ZnGaAlSeS2Te (P1)
functional: PET-OMat-S+D3(BJ) (machine-learned potential)
shear modulus (Hill average): 26.80 GPa
Young's modulus (Hill average): 66.93 GPa
Poisson's ratio (Hill average): 0.249
longitudinal speed of sound in a polycrystal: 4.297 km/s
transverse speed of sound in a polycrystal: 2.485 km/s
elastic Debye temperature: 286.1 K

Sn3Si5 (P-43m)
functional: PET-OMat-S (machine-learned potential)
shear modulus (Hill average): 37.92 GPa
Young's modulus (Hill average): 94.13 GPa
elastic constant C11: 97.29 GPa
elastic constant C12: 42.29 GPa
elastic constant C44: 47.02 GPa
Poisson's ratio (Hill average): 0.241

Sc4GaB3O12 (P-1)
functional: MACE-MPA-0 (machine-learned potential)
shear modulus (Hill average): 33.32 GPa
Young's modulus (Hill average): 85.26 GPa
Poisson's ratio (Hill average): 0.279
longitudinal speed of sound in a polycrystal: 5.844 km/s
transverse speed of sound in a polycrystal: 3.233 km/s
elastic Debye temperature: 464.0 K

La2YAlO6 (R-3)
functional: r²SCAN
shear modulus (Hill average): 57.84 GPa
Young's modulus (Hill average): 154.9 GPa
elastic constant C11: 278.6 GPa
elastic constant C12: 122.8 GPa
elastic constant C13: 96.61 GPa

Sr2Ni3AuZn4 (Amm2)
functional: MACE-MPA-0 (machine-learned potential)
shear modulus (Hill average): 23.79 GPa
Young's modulus (Hill average): 63.63 GPa
highest zone-centre vibration of the computed cell: 197.3 cm⁻¹
energy of mixing from SrAu2Zn2 and SrNi2Zn2 in the I4/mmm structure: -7.857 meV/atom
Poisson's ratio (Hill average): 0.338
longitudinal speed of sound in a polycrystal: 3.719 km/s

BaLi2Te2 (I4/mmm)
functional: PET-OMat-S+D3(BJ) (machine-learned potential)
shear modulus (Hill average): 17.99 GPa
Young's modulus (Hill average): 45.70 GPa
elastic constant C11: 66.54 GPa
elastic constant C12: 11.51 GPa
elastic constant C13: 21.27 GPa
elastic constant C33: 57.01 GPa

Ti2PtAgAl2 (P-6m2)
functional: PET-OMAD-S (machine-learned potential)
shear modulus (Hill average): 49.06 GPa
Young's modulus (Hill average): 131.7 GPa
elastic constant C11: 245.3 GPa
elastic constant C12: 117.5 GPa
elastic constant C13: 87.41 GPa
elastic constant C33: 193.5 GPa

MgCdO2 (R3m)
functional: PBEsol
shear modulus (Hill average): 28.24 GPa
Young's modulus (Hill average): 77.91 GPa
energy relative to the R-3m structure: 83.36 meV/atom
Poisson's ratio (Hill average): 0.379
longitudinal speed of sound in a polycrystal: 5.372 km/s